MoPtAl₆ [P4/nmm] by r²SCAN => E_form -0.36 eV per atom
Sc2RuAl [P4/mmm] by PBE => E_form -0.57 eV per atom
SiNHCl₇ [P1] by r²SCAN+rVV10 => E_form -0.72 eV per atom
SrSeO3 [Pnma] by r²SCAN => E_form -2.05 eV per atom [experiment: SrSeO3 (phase not stated): formation enthalpy = -250.4 kcal/mol (298 K)]